Simulation summary

[PBEsol] molybdenum niobium nitride (Mo3NbN4) (I4/mmm, No. 139): electronic density of states near the Fermi level (within about 0.2 eV) = 0.673 states/eV per atom
[r2SCAN] scandium nitride (Sc3N2) (P-3m1, No. 164), (0001) plane strained biaxially by +1%: cell length a = 3.243 Å, lattice parameter c = 7.892 Å, crystallographic density Dx = 3.763 g/cm^3, mean distance to the closest neighbouring atom = 2.209 Å, smallest first-neighbour distance of scandium = 2.186 Å, largest Sc–ligand distance in the first coordination shell = 2.302 Å
[PBE0] Zn2GeSiSb2As2 (C2, No. 5): volume per atom = 25.0 Å^3/atom
[PBEsol+D3] sodium calcium zinc fluoride (Na2CaZnF6) (Fm-3m, No. 225): harmonic mean of the directional hole effective masses = 1.979 m_e
[PBEsol] BeNaAgSiSe4 (I-4, No. 82), -2.4% uniaxial deformation along [110], cell otherwise fixed: calculated direct gap Eg,dir = 1.634 eV
[r2SCAN] Ni-Ag-Al compound Ni4AgAl5 (P4/mmm, No. 123): cell length a = 2.860 Å, lattice parameter c = 15.42 Å, crystallographic density Dx = 6.286 g/cm^3, mean distance to the closest neighbouring atom = 2.507 Å
[LDA] NaAgYInI6 (R3, No. 146) (remark: doubtful): electron effective mass m* = 1.01 m_e
[r2SCAN] Zn2SnTe2Se2 (P2, No. 3): formation energy per atom = -0.49 eV per atom
[HSE06] Ga3AlSbAs3 (P3m1, No. 156): formation energy per atom = -0.41 eV per atom
[r2SCAN] delafossite PtCoO2 (remark: doubtful: two programs disagree under PBEsol): Drude plasma frequency for light polarized along c = 0.127 eV, bulk resistivity × MFP, c direction = 32180 10⁻¹⁶ Ω m²
[N12] beryllium osmium germanide (BeOsGe) (I4mm, No. 107) (remark: without LO-TO splitting): maximum zone-center phonon frequency (no LO-TO splitting) = 498 cm⁻¹
[HSE06] Zr3BC3 (P4/mmm): calculated band-gap energy = 0.00 eV
[r2SCAN] titanium tin oxide (TiSnO4) (I-4m2, No. 119), (001) plane strained biaxially by +3%: E_strain = 17.46 meV/atom, mean in-plane normal stress in the tension-positive convention = 7.407 GPa
[HSE06] CoPt2Cu (Pmmm): volume per atom = 13.9 Å^3/atom
[r2SCAN] CuAsS (P-3m1, No. 164), -2.4% biaxial strain in (10-10), no Poisson relaxation: electronic density of states near the Fermi level (within about 0.2 eV) = 0.246 states/eV per atom, E_strain = 13.08 meV/atom, mean in-plane normal stress in the tension-positive convention = -4.857 GPa
[MACE-MPA-0 (machine-learned potential)] cadmium manganese sulfide (CdMnS2) (Pmm2, No. 25) (remark: not the ground state): bulk elastic modulus = 48 GPa
[PBEsol] cerium tin oxide (CeSnO4) (P4/mmm, No. 123), (001) plane strained biaxially by -1.5%: E_strain = 8.003 meV/atom, mean in-plane normal stress in the tension-positive convention = -6.850 GPa
[r²SCAN+D4] In5Al2P4As3 (R3m, No. 160): calculated direct gap Eg,dir = 1.030 eV
[PBEsol] B3NP2 (Imm2), +3% uniaxial strain along [010]: volume per atom = 9.7 Å^3/atom
[optB88-vdW] silver lithium rhodium hydride (Ag2LiRhH6) (P-3m1, No. 164): electron effective mass m* = 0.50 m_e
[BEEF-vdW] Ti3Ge (I4/mmm) (remark: without LO-TO splitting): maximum zone-center phonon frequency (no LO-TO splitting) = 290 cm⁻¹
[r²SCAN+D3(BJ)-ATM] ZnN6 (C2): harmonic mean of the directional hole effective masses = 1.752 m_e
[r²SCAN+rVV10] titanium sulfide (Ti2S) (P6_3/mmc, No. 194), at the lattice parameters of Hf2S: electronic density of states near the Fermi level (within about 0.2 eV) = 0.925 states/eV per atom
[HSE12] magnesium platinum silicide (MgPt2Si2) (C2/m, No. 12): electronic density of states near the Fermi level (within about 0.2 eV) = 0.213 states/eV per atom